{"formula": "beta-Sn3N4", "sg": "P63/m", "xc": "PET-OMat-S (machine-learned potential)", "V/N [Å³ per atom]": 17.1}
{"formula": "Zn2SeTe", "sg": "P3m1, trigonal", "xc": "HSE06@PBE", "calculated VBM–CBM gap [eV]": 1.47, "experiment": "ZnSe0.5Te0.5 (alloy, F-43m): band gap = 2.3 eV"}
{"formula": "Cu2InAlO4", "sg": "P-3m1, trigonal", "xc": "r²SCAN+rVV10", "remark": "doubtful", "directionally averaged hole effective mass (harmonic mean) [m_0]": 3.139}
{"formula": "CoNiB2", "sg": "Amm2", "case": "(010) surface, 8.8 Å film", "xc": "WC", "work function Φ [eV]": 5.03}
{"formula": "CaGaN(100) surface", "sg": "P4/nmm, tetragonal", "case": "film thickness 8.8 Å", "xc": "DFT (PBEsol)", "average DOS within approximately ±0.2 eV of the Fermi level [states/eV per atom]": 0.197}
{"formula": "WMo3STe7", "sg": "Pm, monoclinic", "case": "V_Te^{0} center (site 4 of 7), 48-atom host supercell, chemical potentials taken from the elemental phases", "xc": "r2SCAN meta-GGA", "remark": "doubtful: it includes the strain energy of another functional's geometry", "ΔEf [eV]": 2.35}
{"formula": "HgZn2Sn3P6", "sg": "P-4m2, tetragonal", "case": "Hg_Zn^{0} center, 24-atom host supercell, chemical potentials taken from the elemental phases", "xc": "DFT (PBEsol)", "remark": "doubtful: it includes the strain energy of another functional's geometry", "ΔEf [eV]": 0.75}
{"formula": "BiSbTe3", "sg": "P2_1/m, monoclinic", "xc": "r2SCAN meta-GGA", "remark": "doubtful: it includes the strain energy of another functional's geometry", "heat of formation [eV/atom]": -0.18}
{"formula": "CuCl", "sg": "P4_2/ncm, tetragonal", "case": "2D slab, N = 2 layers", "xc": "HSE06 hybrid DFT", "calculated lowest direct bandgap [eV]": 3.868, "experiment": "bulk CuCl (F-43m): band gap = 3.4 eV (0 K)"}
{"formula": "Cs2Te(001) surface", "sg": "Pnma, orthorhombic", "case": "film thickness 5.7 Å", "xc": "DFT (PBEsol)", "surface energy σ [J m-2]": 0.14}
{"formula": "fcc Pt(111) surface", "case": "film thickness 9.2 Å", "xc": "DFT (PBE)", "calculated VBM–CBM gap [eV]": 0.00, "experiment": "bulk Pt (Fm-3m): band gap = 0 eV (a metal, no gap)"}
{"formula": "CuO(101) surface", "sg": "P4_2/mmc, tetragonal", "case": "film thickness 15.1 Å", "xc": "r2SCAN meta-GGA", "avg. NN distance rNN [Å]": 1.896, "slab thickness d between the centres of the outermost atoms [Å]": 13.62, "min. internuclear distance [Å]": 1.831}